DFT results

Within r2SCAN meta-GGA, the embedded four-layer slab with hexagonal stacking on (111) in Cu (Fm-3m) (upper and lower faces combined) (remark: not checked against measurements) is found to have a fault energy of 106 mJ/m² and a fault energy before relaxation of 106 mJ/m². Within r2SCAN meta-GGA, the CTB on (111) in Ag (Fm-3m) (stretched by 3% perpendicular to the plane, with the work term for that constant stress included) (remark: not checked against measurements) is found to have a fault energy of 5.7 mJ/m². The intrinsic stacking fault on (111) in Ge (Fd-3m) (under 2% compressive biaxial strain in the plane) was studied in HSE06 on r2SCAN geometries (remark: not checked against measurements), where its fault energy equals 51.8 mJ/m². The (110) antiphase boundary in CoAl (Pm-3m) (strain ε⊥ = −3% (compressive), shift vector 1/2[1-11], after in-plane sliding from the ideal registry, incl. work against constant stress σ⊥) was studied in LDA on r2SCAN geometries (remark: the same calculation in r2SCAN missed its lab check), where its fault energy equals 1349 mJ/m². the (111) ISF in fcc Al0.917Mg0.083 solid solution with random site occupancy (no segregation) was studied in PBEsol on r2SCAN geometries (remark: the same calculation in r2SCAN missed its lab check), where its fault energy equals 126 mJ/m². The (0001) extrinsic stacking fault in BeO (P63mc) was studied in HSE06 on r2SCAN geometries (remark: not checked against measurements), where its fault energy equals 133 mJ/m². The antiphase boundary on (110) in AlAs (F-43m) (after sliding sideways from the ideal structure, with 10×10²⁰ free holes per cm³) was studied in HSE06 on r2SCAN geometries (remark: not checked against measurements; the cell has little or no gap), where its fault energy equals 760 mJ/m². The (112) antiphase boundary in GaSb (F-43m) (mean value for two symmetry-inequivalent boundaries) was studied in r2SCAN meta-GGA (remark: not checked against measurements; the two boundaries charge each other, so it depends on their spacing), where its fault energy equals 303 mJ/m².